Calculated properties

DFT-PBEsol run on Zn3Al2Se6 (R3, rhombohedral), tin-on-aluminum substitution (site 1 of 2), site fraction 1/8 (remark: doubtful: the moment doesn't fit the electron count, so bands are partly filled on this k-mesh) finished: net spin moment of the cell = 0.750 μB, largest spin moment on one atom = 0.128 μB
PBEsol+U run on SrVO3 (P21/m, monoclinic) finished: largest spin moment on one atom = 1.016 μB
DFT-PBEsol run on InGaNAs (P3m1) finished: lowest optical phonon at the zone centre (negative if imaginary) = 67.46 cm⁻¹
N12 run on Ru3Rh2CoAl6 (0 0 1) (Immm, orthorhombic), 18.8 Å thin film (remark: doubtful: it includes the strain energy of another functional's geometry) finished: surface energy = 2.47 J/m²
DFT-PBEsol run on Zr2In (11-20) (P63/mmc, hexagonal), 10.0 Å thin film finished: density of states within about 0.2 eV of the Fermi level = 1.221 states/eV per atom
N12 run on Sc5AsSe4 (Immm, orthorhombic), neutral scandium vacancy (site 2 of 3), supercell of 30 atoms finished: density of states within about 0.4 eV of the Fermi level = 0.531 states/eV per atom
MACE-MPA-0 (machine-learned potential) run on MoN (P31c, trigonal), platinum-on-molybdenum substitution (site 1 of 2), site fraction 1/24 finished: substitution energy = 3.80 eV
hybrid DFT (HSE06) run on Mg2AgInS4 (Fmm2) finished: calculated band gap = 2.87 eV
hybrid DFT (HSE06) run on Rb3K2CuAs2 (R-3m, rhombohedral) finished: volume = 33.4 Å³ per atom
hybrid DFT (HSE06) run on CdSbO2Cl (P21/m, monoclinic) finished: calculated band gap = 3.42 eV
EV93 run on MnBr2 (P63mc), sheet, 2 layers finished: ionization potential = 5.70 eV
optPBE-vdW run on Ca2IrPd3Sn4 (P-4m2, tetragonal), bismuth-on-tin substitution (site 1 of 3), site fraction 1/16 (remark: doubtful: it includes the strain energy of another functional's geometry) finished: substitution energy = 0.46 eV
hybrid DFT (HSE06) run on AlB2N3 (P63/mcm), sheet, 3 layers finished: calculated band gap = 4.58 eV
GW (G0W0 from HSE06) run on Sc2AlN3 (I4/mmm) finished: calculated band gap = 1.28 eV
DFT-PBEsol run on Ca2AgCu2 (C2/c, monoclinic) finished: bulk modulus = 55 GPa
DFT (LDA) run on Ga2Al6P6BiSb (Cm, monoclinic) finished: calculated band gap = 0.00 eV
rMS-RPBEl run on HfSn2SiO8 (0 0 1) (Immm, orthorhombic), 10.0 Å thin film (remark: doubtful: it includes the strain energy of another functional's geometry) finished: surface energy = 0.94 J/m²
PET-MAD-S 1.6 (machine-learned potential) run on Zr3S (Cmcm, orthorhombic) finished: bulk modulus = 111 GPa
DFT-PBEsol run on Cd5HgS3Se3 (Cm, monoclinic) finished: mean electron mass = 0.06 electron masses
DFT (r2SCAN) run on VCrMnGe (1 1 0) (F-43m, cubic), 8.1 Å thin film (remark: doubtful) finished: net moment = 0.93 μB per atom
DFT (LDA) run on ZrSnSe4 (P21/m, monoclinic), 2D sheet, number of layers: 1 finished: hole mass (harmonic mean over directions) = 0.261 m_e
LDA+U run on lithium niobate-type MgTiO3 (11-20), 7.6 Å thin film finished: electron affinity = 3.79 eV
DFT-PBEsol run on Ce2N2Se (11-20) (P-3m1, trigonal), 5.8 Å thin film finished: calculated band gap = 0.96 eV
DFT (LDA) run on WPt2Ge3 (Pmc21), (110) surface, 10.1 Å film finished: work function = 4.98 eV
DFT (r2SCAN) run on NiCu11Sn4 (Pmm2) finished: density of states within about 0.4 eV of the Fermi level = 0.291 states/eV per atom
HISS+SOC run on CdZn3Te4 (Cm), (010) surface, 4.4 Å film finished: calculated band gap = 3.26 eV
HISS run on Hf2PdAl3 (P63/mmc, hexagonal) finished: density of states within about 0.4 eV of the Fermi level = 0.566 states/eV per atom
DFT (r2SCAN) run on In2Ga2PSb3 (P3m1, trigonal) finished: lattice constant a = 4.355 Å, lattice constant c = 14.41 Å, density = 5.372 g/cm³, mean distance to the nearest neighbour = 2.600 Å, shortest distance between two atoms = 2.383 Å
PET-OMat-S (machine-learned potential) run on MnRhAs (P63mc, hexagonal) finished: elastic constant C44 = 28.73 GPa, Poisson's ratio (Hill average) = 0.400, longitudinal speed of sound in a polycrystal = 4.273 km/s, transverse speed of sound in a polycrystal = 1.742 km/s, elastic Debye temperature = 235.8 K
DFT-PBEsol run on Hf7Nb13MoW7C21 (R3, rhombohedral) finished: density of states within about 0.4 eV of the Fermi level = 0.345 states/eV per atom
DFT (r2SCAN) run on NaCuTiS3 (Pnma, orthorhombic) finished: calculated widest gap near the Fermi level = 0.297 eV, calculated gap between filled and empty levels = 0.297 eV
r2SCAN+SOC run on Zr5AgIn3 (P63/mcm, hexagonal), neutral indium-on-silver antisite, supercell of 36 atoms finished: density of states within about 0.4 eV of the Fermi level = 0.847 states/eV per atom